DFT results

At the r2SCAN+rVV10 level, the reaction O-H* + Ru(acac)3 → O-Ru(acac)2* + Hacac (Ru(acac)3 = tris(acetylacetonato)ruthenium) at a full inhibitor layer of (dimethylamino)trimethylsilane (bound by SiMe3(NMe2) + H* → SiC3H9* + C2H7N; 0.7 per nm²) on methylated amorphous SiO₂ with 2.8 × 10¹⁴ Si-CH₃/cm² and 1.4 × 10¹⁴ OH/cm² (SiOCH model) (1.45 nm² supercell) (remark: not checked against measurements; one patch of a glass that a learned potential made; the slab may have a lower form) shows a final-state energy with products adsorbed, relative to reactants at infinite separation of 0.61 eV.

At the r2SCAN+rVV10 + harmonic transition-state theory on rescaled r2SCAN geometries and vibrations level, H migration by the interstitial mechanism in V2N (space group P-31m) (no tunneling, in the fastest direction, within the (001) plane) (remark: not checked against measurements; reaching this path from the most stable site may cost more) shows a common logarithm of the diffusion constant in m² s⁻¹ at 100 °C of -16.3, a common logarithm of the diffusion constant in m² s⁻¹ at 400 °C of -11.8, a common logarithm of the diffusion constant in m² s⁻¹ at 800 °C of -9.8, an Arrhenius activation energy Ea of diffusion at 400 °C of 0.74 eV and a log₁₀[D₀/(m² s⁻¹)] at 400 °C of -6.3.

At the HSE06 on r2SCAN geometries level, an In atom (bonded to 5 O and 1 H; to 5 O without the defect; 1.77 Å from the defect) at interstitial H (charge -1; as H on metal; nearest metals Zn at 1.6 Å, In at 1.8 Å, Ga at 2.5 Å, Zn at 3.0 Å and In at 3.2 Å) in InGaZnO₄ quenched into the amorphous state at 270 K ps⁻¹ (remark: such values missed their lab check, which had only other elements; a learned potential made the glass; usually not the lowest form at this charge) shows a ¹¹⁵In quadrupole coupling C_Q (eQV_zz/h) of -260 MHz.

According to HSE06-D3(BJ)//r2SCAN+rVV10, the reaction O-H* + Mo(PhEt)2 → O-Mo(PhEt)(PhEt·H)* (Mo(PhEt)2 = bis(ethylbenzene)molybdenum) at a full inhibitor layer of acetic acid (bound by AcOH + OH* → C2H3O2* + H2O; 5.4 per nm²), less one molecule per cell, on amorphous Al₂O₃ surface bearing 7.2 OH groups per nm² (1.11 nm² supercell) (remark: not checked against measurements; a surface atom is drawn up, over an unknown barrier; an unconfirmed saddle; one patch of a glass that a learned potential made; the reference layer relaxed to a lower form; the slab has a lower form) has a saddle-point energy relative to the isolated reactants of 2.34 eV, an Ea from the adsorbed state of 3.06 eV and an inhibitor-induced shift in transition-state energy (inhibited minus uninhibited surface, each at its best site) of 1.98 eV.

According to HSE06//r2SCAN+rVV10, a β-Si₃N₄(0001) slab first terminated by 6.0 F and 6.0 NH per nm², now with 3 additional F in place of each of 1.3 N per nm² (1.50 nm² surface cell) (remark: a rebuilt layer, which a real surface needn't reach) has a highest occupied energy level in the top half of the slab with respect to vacuum of -7.37 eV and a vacuum-referenced CBM projected on the upper half of the slab of -1.11 eV.

At the ωB97M-V//ωB97X-D3(BJ) level, the gas-phase reaction MoCl5 + SiH(NH2)3 → MoHCl4 + SiCl(NH2)3 (second reactant: a molecular model of a hydride on nitride; surface modeled: silicon nitride) (remark: not checked against measurements) shows an enthalpy barrier at 298 K with respect to the free reactants on the doublet potential energy surface of -10.1 kJ mol⁻¹.

At the r2SCAN+rVV10 level, ZnO in the NaCl (B1) structure containing 58.3% magnesium on the metal sites (zero pressure, one Mg₂₈Zn₂₀O₄₈ SQS) (remark: this method missed its lab check) shows a relative energy with respect to the wurtzite phase of -89.2 meV per formula unit.

At the LAK on r2SCAN geometries level, a Zn atom (bonded to 5 O at 1.93 to 2.39 Å) in amorphous phase of In-Ga-Zn-O with 1:3:6 cation stoichiometry (pristine, quenched model 1) (remark: such values missed their lab check; a learned potential made the glass) shows a ⁶⁷Zn NQCC (C_Q) of 23.0 MHz.

At the r2SCAN+rVV10 level, the band of the antisymmetric N-C stretch of CH3 bonded to N (mixed with the rock of CH3 bonded to N; skeletal bend at Ru bonded to N and 9 Ru; one mode per cell) at the reacting site before the step NMe2* + H* → HNMe2 (earlier: HNMe2 dissociates at a bond to H) on bare Ru(0001) (1.0 nm² cell) (remark: not checked against measurements) shows an IR band intensity per simulation cell (electric field along the surface normal) of 0.0 km/mol.

At the HSE06 on r2SCAN+rVV10 geometries level, zinc blende Al0.83Sc0.17N with Ga on 33.3% of the cation sites (stress-free, one quasi-random Al24Ga16Sc8N48 cell) (remark: this method missed its lab check) shows a calculated E_gap (counting any defect levels) of 4.3 eV.

According to DD-PBE0 on HSE06 geometries, copper replacing zirconium in monoclinic zirconia (defect charge +2, electron spin 3/2, point symmetry ~C1) (remark: a lower, rearranged state exists; the ground state is unsure) has a N↑ − N↓ summed over all Cu atoms of 0.01 electrons, a N↑ − N↓ summed over all O atoms of 3.09 electrons and a N↑ − N↓ summed over all Zr atoms of -0.10 electrons.

According to rev-vdW-DF2, an adlayer of iPr-amd on Al-terminated θ-CuAl2(001) (1.83 nm² cell, iPr-amd: N,N'-diisopropylacetamidinate) (remark: not checked against measurements; the surface itself rearranges; at best metastable in rev-vdW-DF2; may be far too high, as forms that rebuild the surface were set aside) has a ΔEf per adsorbate at θ = 2.7 nm⁻² (ref. CH₄(g), NH₃(g), H₂(g)) of 6.73 eV.

At the hybrid DFT (HSE06) level, wurtzite AlN with 6.25% B on the cation sublattice (single-domain, fully relaxed Al₄₅B₃N₄₈ supercell, one special quasi-random structure) (remark: not checked against measurements) shows a C11 of 419 GPa, a C12 of 144 GPa, a C13 of 113 GPa, a C33 of 394 GPa and a C44 of 127 GPa.

At the DFT (LDA) level, aluminum-doped ZrO₂ in the polar Pca2_1 phase, Al on 6.25% of cation sites with compensating V_O on 1.56% of O sites ((001)-oriented film at -3% biaxial strain, single Zr₃₀Al₂O₆₃ special quasirandom structure) (remark: not checked against measurements) shows a unit-cell parameter a of 5.034 angstrom, a b-axis lattice parameter of 4.850 angstrom and a cell length c of 5.124 angstrom.

At the HSE06 on r2SCAN+rVV10 geometries level, wurtzite Al₀.₆₇Sc₀.₃₃N with 8.33% Y on the cation sublattice ((0001) thin film, -2% epitaxial strain, one Al₂₈Sc₁₆Y₄N₄₈ SQS supercell, lowest unconstrained path found for ferroelectric switching of 48 f.u.) shows a calculated E_gap (at the transition state) of 4.1 eV.

According to rev-vdW-DF2, MoCl4 adsorbed on Mo(110) precovered with 23.2 B per nm² (1.12 nm² cell) (remark: an adsorbed state may be short-lived) has a minimum adsorbate–surface Mo–B distance of 2.32 angstrom, a shortest bond from adsorbate Mo to surface Mo of 3.13 angstrom, a minimum adsorbate–surface Cl–B distance of 1.87 angstrom and a longest Mo-Cl bond length in the adsorbate of 2.58 angstrom.

According to r2SCAN+rVV10, an unsupported 6-cation-layer HfO₂ (110) slab cleaved from the tetragonal P42/nmc phase (Miller indices refer to a 3.6 × 3.6 × 5.2 Å cell, 2 O per 26 Å² cell on each surface replaced by 2 F each) (remark: not checked against measurements; it may have no barrier to the lower form; only metastable; the k-mesh can miss a band edge) has an electron affinity measured from the bulk EC to the mean of the two surface vacuum levels of 3.13 eV.

According to ωB97X-D3(BJ), gaseous IrOI⁺ (doublet, cation of: iodooxoiridium) (remark: a ground state's spin is unsure) has a zero-point vibrational energy (ZPVE) of 0.086 eV.

At the hybrid DFT (HSE06) level, extra O atom at an interstitial site near the amorphous HfO₂/amorphous In₃GaZn₂O₈ interface (0.4 Å into the amorphous In3GaZn2O8 from interface 1, bonded to 1 Hf + 1 O + 2 Zn at charge 0, bonded to 2 In + 2 Zn at charge -2) (remark: one site in one model; this method missed its lab check) shows an isotropic 17O hyperfine splitting constant of the atom bearing the most spin density, in the -1 charge state of -42.4 MHz.

According to r2SCAN+rVV10, an N atom (bonded to 2 C and Hf, and to Cu of the surface; one of 3 alike) of intact adsorbed HfCp(NMe2)3 on clean Cu(111) surface (adsorbate coverage of 0.67 per nm²) has a smallest bond length d(N–C) of 1.46 angstrom, a longest N-C bond distance of 1.47 angstrom, a N–Hf bond length of 2.13 angstrom, a N–Cu bond length to the surface of 2.20 angstrom and a vertical offset Δz from the highest non-H atom of the pre-adsorption surface of 2.5 angstrom.

According to DFT (r2SCAN), substitutional N on the O site in amorphous In-Zn-O (In:Zn = 1:3) (4-fold O site, pre-defect distances 1.92/2.15 Å to Zn and 2.17/2.43 Å to In) (remark: a learned potential made the glass; not checked against measurements, and a related check on crystals missed; one site in one model; includes a lasting rearrangement of the glass) has an energy change on filling the oxygen vacancy from ½N₂ (charge 0 before and -1 after, Fermi level at the conduction band edge, negative if favourable) of 0.63 eV and an energy change on filling the oxygen vacancy from ½N₂ (charge +2 before and -1 after, Fermi level at the conduction band edge, negative if favourable) of 1.16 eV.

At the ωB97M-V//ωB97X-D3(BJ) level, the gas-phase dissociative ionization e⁻ + (SiMeCl2)2 → CH3SiCl2SiCl2⁺ + CH3 + 2 e⁻ (parent molecule: 1,1,2,2-tetrachloro-1,2-dimethyldisilane) (remark: not checked against measurements) shows a 0 K thermochemical limit for the reaction of 11.05 eV.

According to r2SCAN-D4/SMD//B3LYP-D4 with no outer waters, the binding of NCS⁻ to [Cu(H₂O)₄]⁺ in water to form [Cu(NCS)(H₂O)₃] and H₂O (ligand, in any protonation state: thiocyanate) (remark: the same calculation in ωB97M-V/SMD missed its lab check; the method's mean absolute error on like measurements is 8.8 log units) has a log10 of the stability constant at 25 °C of 12.3.

At the rev-vdW-DF2//r2SCAN+rVV10 level, WCl5 adsorbed on Si(111), with one H on each top Si atom (coverage 0.87 per nm², intact) (remark: not checked against measurements) shows an adsorption energy E_ads (negative = exothermic) of -0.41 eV.